Calculated properties

α-cristobalite SiO2(101) terminated by 4.9 non-geminal single silanol groups per nm², reaction O-Ni(iPr-amd)* + H2O + H2O → O-Ni(OH)* + HiPr-amd + H2O (co-reactant's ligand exchange; following O-H* + Ni(iPr-amd)2 → O-Ni(iPr-amd)* + HiPr-amd; the grafted Ni is bonded to one O and one OH of the surface; iPr-amd = N,N'-diisopropylacetamidinato), 1.63 nm² surface cell / HSE06-D3(BJ)//r2SCAN+rVV10 (remark: not checked against measurements; the reference surface isn't in its lowest form; the reference surface relaxed to a lower form) / co-adsorption energy of the two molecules in the initial state, with negative values meaning binding -1.63 eV / reaction energy ΔE, separated reactants → separated products 0.50 eV / pre-desorption reaction energy, from separated reactants to adsorbed products -1.50 eV / energy change on desorption of both gaseous reaction products 2.01 eV